Computed values

When Ge on In's site next to interstitial F in bixbyite In2O3 (Ia-3) (charge +1, spin 1/2, on the In site with 6 O at a mean 2.18 Å, about C1 symmetry, nucleus: In with 6 O at 2.12 to 2.31 Å, 4.45 Å from the atom with the most spin) is calculated with hybrid DFT (HSE06) (remark: a lower, rearranged state exists; the isotropic part lacks core polarization), the smallest-magnitude principal component of the indium-115 hyperfine interaction is -30.8 MHz, the A(¹¹⁵In) principal value (second largest in magnitude) is -40.3 MHz and the ¹¹⁵In hyperfine A-tensor eigenvalue with the largest absolute value is -40.8 MHz.
When a Zn_{Ga} center in monoclinic InGaZnO4 (P2/m) (Ga and Zn ordered in rows, charge 0, spin 1/2, about Cs symmetry, nucleus: In with 6 O at 2.15 to 2.25 Å, 3.15 Å from the atom with the most spin) is calculated with hybrid DFT (HSE06) (remark: the isotropic part lacks core polarization), the smallest-magnitude principal component of the indium-115 hyperfine interaction is -12.3 MHz, the A(¹¹⁵In) principal value (second largest in magnitude) is -12.5 MHz and the ¹¹⁵In hyperfine A-tensor eigenvalue with the largest absolute value is -13.6 MHz.